PtSe6Sn2 (C2/m, #12) by r²SCAN+rVV10 → formation energy from the elements -0.46 eV per atom
S2Sn6Te7 (P1, #1) by PET-OMAD-S (machine-learned potential) (remark: doubtful: it includes the strain energy of another functional's geometry) → formation energy from the elements -0.24 eV per atom
Hg2In3Li3S2Se6 (P1, #1) by TPSS (remark: doubtful: it includes the strain energy of another functional's geometry) → formation energy from the elements -0.72 eV per atom
MnHfAs2 (P-3m1) by optB88-vdW (remark: doubtful: it includes the strain energy of another functional's geometry) → formation energy from the elements -0.52 eV per atom
SeZn (R3m, #160) by MACE-MPA-0+D3(BJ) (machine-learned potential) → formation energy from the elements -0.69 eV per atom; vs measured: SeZn (α, F-43m): formation enthalpy -164.5 kJ/mol (298.15 K, vapour pressure)
Br6Tl2Zr (C2/m, #12) by TM (remark: doubtful: it includes the strain energy of another functional's geometry) → formation energy from the elements -1.37 eV per atom
Al2Ga4S5Se (Cm, #8) by PET-MAD-S 1.6+D3(BJ) (machine-learned potential) → formation energy from the elements -0.88 eV per atom
BaO6Ta2 (C2/m, #12) by r²SCAN+D3(BJ)-ATM → formation energy from the elements -3.23 eV per atom
CrO6OsTl (P312, #149) by HSE06 hybrid DFT (remark: doubtful: it includes the strain energy of another functional's geometry) → formation energy from the elements -1.07 eV per atom
MgZnSe2 (Pm) by DFT (PBEsol) → formation energy from the elements -0.93 eV per atom
NbRhAl2 (P4/mmm) by r2SCAN meta-GGA → formation energy from the elements -0.77 eV per atom
Au3Sc3Sn2Zn (Amm2, #38) by vdW-DF3-opt2 (remark: doubtful: it includes the strain energy of another functional's geometry) → formation energy from the elements -0.69 eV per atom